According to r2SCAN on r2SCAN+rVV10 geometries, one H2O molecule in PSG with a cation fraction P/(P + Si) of 1/9 (model Si$_{32}$P$_4$O$_{74}$) (at the migration bottleneck of one glass model, inside a ring with 6 Si, 1 P and 7 O members, centred 2.32 Å from the nearest atom before gas insertion, tightest contact 2.05 Å from guest H to host O) (remark: not checked against measurements; the glass is a bond-switching model; one of the path's saddles is unconfirmed, so the barrier may be too low) has a permeation barrier (highest point on the lowest-barrier path through the glass, relative to the free gas) of 0.20 eV and a migration energy E$_m$ (deepest site to the peak of the lowest-barrier path across the glass) of 0.60 eV. According to r2SCAN on r2SCAN+rVV10 geometries, one NH3 molecule in H-free amorphous silicon oxycarbide with 9 at.% C (Si$_{42}$C$_{10}$O$_{64}$ model) (at the migration bottleneck of one glass model, inside a ring with 14 Si, 2 C and 12 O members, centred 2.97 Å from the nearest atom before gas insertion, tightest contact 2.45 Å from guest H to host O) (remark: not checked against measurements; the glass is a bond-switching model; for the intact gas, which may also react with the glass; a lower path may be missing) has a permeation barrier (highest point on the lowest-barrier path through the glass, relative to the free gas) of -0.07 eV and a migration energy E$_m$ (deepest site to the peak of the lowest-barrier path across the glass) of 0.50 eV. According to r2SCAN on r2SCAN+rVV10 geometries, one N2 molecule in amorphous silicon nitride with 20 at.% incorporated H (SiN:H, simulated as Si$_{44}$N$_{62}$H$_{26}$) (passing through one cell's bottleneck ring (9 Si, 9 N), centered 1.68 Å from the nearest glass atom before insertion, nearest contact N···H = 2.06 Å) (remark: not checked against measurements; the glass is a bond-switching model; for the intact gas, which may also react with the glass) has a permeation barrier (highest point on the lowest-barrier path through the glass, relative to the free gas) of 1.44 eV and a migration energy E$_m$ (deepest site to the peak of the lowest-barrier path across the glass) of 1.59 eV. According to PBE0-D3(BJ) on r2SCAN+rVV10 geometries, one HCl molecule in OSG network (SiCOH) of composition Si$_{32}$C$_{16}$O$_{48}$H$_{32}$ whose bridging units are 25% CH$_2$ (at the migration bottleneck of one glass model, inside a ring with 9 Si, 3 C and 6 O members, centred 0.81 Å from the nearest atom before gas insertion, tightest contact 1.61 Å from guest H to host O) (remark: not checked against measurements; the glass is a bond-switching model; the top is approximate, as no saddle converged) has a permeation barrier (highest point on the lowest-barrier path through the glass, relative to the free gas) of 1.07 eV and a migration energy E$_m$ (deepest site to the peak of the lowest-barrier path across the glass) of 1.54 eV. At the PBE0-D3(BJ) on r2SCAN+rVV10 geometries level, one H2 molecule in amorphous SiBCN network in which 8% of the atoms are hydrogen (simulation cell Si$_{28}$B$_{24}$N$_{54}$C$_8$H$_{10}$) (at one cell's bottleneck, in a ring of 3 Si, 4 B, 1 C and 6 N atoms, centred 1.54 Å from the nearest atom of the undisturbed glass, closest contact H to H 1.79 Å) (remark: not checked against measurements; the glass is a bond-switching model; for the intact gas, which may also react with the glass) shows a permeation barrier (highest point on the lowest-barrier path through the glass, relative to the free gas) of 0.51 eV and a migration energy E$_m$ (deepest site to the peak of the lowest-barrier path across the glass) of 0.69 eV. According to PBE0-D3(BJ) on r2SCAN+rVV10 geometries, one NH3 molecule in amorphous hydrogenated silicon carbide (a-SiC:H) containing 42 at.% hydrogen (Si$_{40}$C$_{44}$H$_{60}$ model) (closest guest–host pair H···H at 1.58 Å, in one cell's bottleneck centred 1.47 Å from the nearest atom of the glass without the guest) (remark: not checked against measurements; the glass is a bond-switching model; a lower path may be missing) has a permeation barrier (highest point on the lowest-barrier path through the glass, relative to the free gas) of 1.63 eV and a migration energy E$_m$ (deepest site to the peak of the lowest-barrier path across the glass) of 1.66 eV. According to rev-vdW-DF2 on r2SCAN+rVV10 geometries, one H2O molecule in hydrogenated amorphous carbon with 36 atomic percent hydrogen (simulated as C$_{96}$H$_{54}$) (bottleneck in one glass model, ring made of 24 carbon atoms, centred 1.65 Å from the nearest unperturbed host atom, closest guest–host contact H–C at 1.77 Å) (remark: not checked against measurements; the glass is a bond-switching model; for the intact gas, which may also react with the glass) has a permeation barrier (highest point on the lowest-barrier path through the glass, relative to the free gas) of 0.74 eV and a migration energy E$_m$ (deepest site to the peak of the lowest-barrier path across the glass) of 1.24 eV. According to r2SCAN+rVV10, one He atom in amorphous SiOCN network in which 11% of the atoms are hydrogen (simulation cell Si$_{40}$O$_{40}$N$_{18}$C$_{10}$H$_{14}$) (remark: not checked against measurements; the glass is a bond-switching model) has a median permeation barrier over 5 cells (highest point on the lowest-barrier path through the glass, relative to the free gas) of 0.22 eV, a zero-point-corrected permeation barrier (maximum along the most favorable pathway through the glass, referenced to the isolated gas-phase species, median of 5 simulation cells) of 0.26 eV, a median migration energy E$_m$ of 5 model cells (deepest site to the peak of the lowest-barrier path across the glass) of 0.26 eV and an E$_{diff}$ incl. ZPE (top of easiest path through the glass vs. lowest site, median of 5 cells) of 0.29 eV. According to PBE0-D3(BJ) on r2SCAN+rVV10 geometries, one N2 molecule in ordinary-density a-SiO$_2$ constructed with a bond-switching algorithm (remark: the same calculation in r2SCAN+rVV10 missed its lab check on average over such films; the glass is a bond-switching model; in some cells the top is approximate, as no saddle converged) has a median permeation barrier over 5 cells (highest point on the lowest-barrier path through the glass, relative to the free gas) of 0.82 eV and a median migration energy E$_m$ of 5 model cells (deepest site to the peak of the lowest-barrier path across the glass) of 1.04 eV. According to rev-vdW-DF2 on r2SCAN+rVV10 geometries, one Xe atom in SiO$_2$ glass with six Si atoms per OH group (represented by Si$_{36}$O$_{75}$H$_6$) (remark: not checked against measurements; the glass is a bond-switching model) has a median permeation barrier over 5 cells (highest point on the lowest-barrier path through the glass, relative to the free gas) of 1.85 eV and a median migration energy E$_m$ of 5 model cells (deepest site to the peak of the lowest-barrier path across the glass) of 2.22 eV. According to r2SCAN+rVV10, one CO2 molecule in porous organosilicate glass (SiCOH) with two methyl groups to three Si (modelled as Si27C18O45H54) (at one cell's bottleneck, centred 2.68 Å from the nearest atom of the undisturbed glass, closest contact C to H 2.72 Å) (remark: not checked against measurements; the glass is a bond-switching model; a lower path may be missing) has a permeation barrier (highest point on the lowest-barrier path through the glass, relative to the free gas) of -0.21 eV, a migration energy E$_m$ (deepest site to the peak of the lowest-barrier path across the glass) of 0.24 eV and a zero-point energy (ZPE) correction to the energy barrier for permeation of 0.01 eV. At the rev-vdW-DF2 on r2SCAN+rVV10 geometries level, one triplet O2 molecule in organosilicate glass (SiCOH) with one methyl group to three Si (modelled as Si30C10O55H30) (at one cell's bottleneck, centred 1.66 Å from the nearest atom of the undisturbed glass, closest contact O to H 2.32 Å) (remark: not checked against measurements; the glass is a bond-switching model; the search can miss sites where the gas takes an electron or reacts; what the saddle joins is unconfirmed; the top is approximate, as no saddle converged) shows a permeation barrier (highest point on the lowest-barrier path through the glass, relative to the free gas) of 0.36 eV and a migration energy E$_m$ (deepest site to the peak of the lowest-barrier path across the glass) of 0.57 eV. According to rev-vdW-DF2 on r2SCAN+rVV10 geometries, one H2 molecule in Si$_{40}$O$_{70}$ model of amorphous SiOₓ with x = 1.75 (one amorphous cell, at its Si7O5 ring bottleneck, nearest atom 1.91 Å from the center in the gas-free matrix, minimum penetrant–matrix distance H–O 2.19 Å) (remark: not checked against measurements; the glass is a bond-switching model) has a permeation barrier (highest point on the lowest-barrier path through the glass, relative to the free gas) of 0.54 eV and a migration energy E$_m$ (deepest site to the peak of the lowest-barrier path across the glass) of 0.69 eV. According to rev-vdW-DF2 on r2SCAN+rVV10 geometries, one CO2 molecule in amorphous hydrogenated silicon carbonitride (a-SiCN:H) containing 39 at.% hydrogen (Si$_{36}$N$_{22}$C$_{28}$H$_{54}$ model) (at the limiting aperture of a single model cell, centered 1.96 Å from the closest atom of the undeformed glass, with a nearest contact of 2.12 Å from diffusant C to network H) (remark: not checked against measurements; the glass is a bond-switching model; for the intact gas, which may also react with the glass) has a permeation barrier (highest point on the lowest-barrier path through the glass, relative to the free gas) of 0.42 eV and a migration energy E$_m$ (deepest site to the peak of the lowest-barrier path across the glass) of 0.70 eV. According to r2SCAN on r2SCAN+rVV10 geometries, one H2O molecule in Si$_{28}$B$_6$P$_4$O$_{75}$ model of BPSG with three B and two P for every 14 Si (one cell's bottleneck, 6 Si/3 B/1 P/10 O ring, center 1.98 Å from nearest pristine-glass atom, min. contact 1.77 Å (H–O)) (remark: not checked against measurements; the glass is a bond-switching model) has a permeation barrier (highest point on the lowest-barrier path through the glass, relative to the free gas) of 0.27 eV and a migration energy E$_m$ (deepest site to the peak of the lowest-barrier path across the glass) of 0.79 eV. According to r2SCAN on r2SCAN+rVV10 geometries, one Ar atom in amorphous phase of HfO$_2$ (one amorphous cell, at its Hf4O4 ring bottleneck, nearest atom 1.78 Å from the center in the gas-free matrix, minimum penetrant–matrix distance Ar–O 2.40 Å) (remark: not checked against measurements; a learned potential made the glass; bonds of the glass change; a lower path may be missing) has a permeation barrier (highest point on the lowest-barrier path through the glass, relative to the free gas) of 5.51 eV and a migration energy E$_m$ (deepest site to the peak of the lowest-barrier path across the glass) of 3.58 eV. According to PBE0-D3(BJ) on r2SCAN+rVV10 geometries, one triplet O2 molecule in amorphous Si$_{36}$F$_8$O$_{68}$ representing fluorosilicate glass (SiOF) with 7 at.% F (at the limiting constriction of one model cell, a ring with 11 Si and 11 O, centered 2.22 Å from the closest atom of the gas-free glass, tightest contact O–O at 2.60 Å) (remark: not checked against measurements; the glass is a bond-switching model; the search can miss sites where the gas takes an electron or reacts) has a permeation barrier (highest point on the lowest-barrier path through the glass, relative to the free gas) of 0.48 eV and a migration energy E$_m$ (deepest site to the peak of the lowest-barrier path across the glass) of 0.69 eV. At the PBE0-D3(BJ) on r2SCAN+rVV10 geometries level, one Ne atom in amorphous hydrogenated silicon carbonitride (a-SiCN:H) containing 21 at.% hydrogen (Si$_{46}$N$_{32}$C$_{26}$H$_{28}$ model) (bottleneck ring of one model cell (9 Si, 4 C, 5 N), center-to-nearest-atom distance 1.45 Å in the undisturbed glass, minimum contact distance 1.82 Å (Ne···H)) (remark: not checked against measurements; the glass is a bond-switching model) shows a permeation barrier (highest point on the lowest-barrier path through the glass, relative to the free gas) of 1.03 eV and a migration energy E$_m$ (deepest site to the peak of the lowest-barrier path across the glass) of 1.05 eV. At the PBE0-D3(BJ) on r2SCAN+rVV10 geometries level, one Ne atom in amorphous phase of TiO$_2$ (one amorphous cell, at its Ti4O4 ring bottleneck, nearest atom 0.99 Å from the center in the gas-free matrix, minimum penetrant–matrix distance Ne–O 2.19 Å) (remark: not checked against measurements; a learned potential made the glass; bonds of the glass change) shows a permeation barrier (highest point on the lowest-barrier path through the glass, relative to the free gas) of 2.79 eV and a migration energy E$_m$ (deepest site to the peak of the lowest-barrier path across the glass) of 2.48 eV. At the rev-vdW-DF2 on r2SCAN+rVV10 geometries level, one H2O molecule in amorphous phase of Si$_2$N$_2$O (at the migration bottleneck of one glass model, inside a ring with 6 Si, 3 N and 3 O members, centred 1.4 Å from the nearest atom before gas insertion, tightest contact 1.47 Å from guest H to host O) (remark: not checked against measurements; a learned potential made the glass; for the intact gas, which may also react with the glass) shows a permeation barrier (highest point on the lowest-barrier path through the glass, relative to the free gas) of 4.46 eV and a migration energy E$_m$ (deepest site to the peak of the lowest-barrier path across the glass) of 5.04 eV. According to PBE0-D3(BJ) on r2SCAN+rVV10 geometries, one He atom in amorphous phase of Al$_2$SiO$_5$ (at the migration bottleneck of one glass model, inside a ring with 3 Al, 3 Si and 6 O members, centred 1.84 Å from the nearest atom before gas insertion, tightest contact 2.15 Å from guest He to host O) (remark: not checked against measurements; a learned potential made the glass) has a permeation barrier (highest point on the lowest-barrier path through the glass, relative to the free gas) of 0.83 eV and a migration energy E$_m$ (deepest site to the peak of the lowest-barrier path across the glass) of 0.88 eV. According to PBE0-D3(BJ) on r2SCAN+rVV10 geometries, one He atom in amorphous phase of AlN (bottleneck of one cell, ring atoms: 4 Al and 4 N, center to nearest atom of unperturbed glass: 1.69 Å, shortest contact: 1.80 Å for He–Al) (remark: not checked against measurements; a learned potential made the glass; bonds of the glass change; counted from a lower form of the glass) has a permeation barrier (highest point on the lowest-barrier path through the glass, relative to the free gas) of 2.32 eV and a migration energy E$_m$ (deepest site to the peak of the lowest-barrier path across the glass) of 1.82 eV. At the PBE0-D3(BJ) on r2SCAN+rVV10 geometries level, one H2 molecule in amorphous Si:H at 10 at.% H concentration (cell composition H$_{12}$Si$_{108}$) (bottleneck of a single cell, Si12 ring, center 1.46 Å from nearest unperturbed host atom, min. contact H–H 1.70 Å) (remark: not checked against measurements; a learned potential made the glass; for the intact gas, which may also react with the glass) shows a permeation barrier (highest point on the lowest-barrier path through the glass, relative to the free gas) of 0.85 eV and a migration energy E$_m$ (deepest site to the peak of the lowest-barrier path across the glass) of 0.94 eV. According to r2SCAN on r2SCAN+rVV10 geometries, one Xe atom in amorphous sp²-BN (bottleneck of one cell, ring atoms: 8 B and 8 N, center to nearest atom of unperturbed glass: 2.44 Å, shortest contact: 2.63 Å for Xe–B) (remark: not checked against measurements; the glass is a bond-switching model) has a permeation barrier (highest point on the lowest-barrier path through the glass, relative to the free gas) of 3.87 eV and a migration energy E$_m$ (deepest site to the peak of the lowest-barrier path across the glass) of 3.04 eV.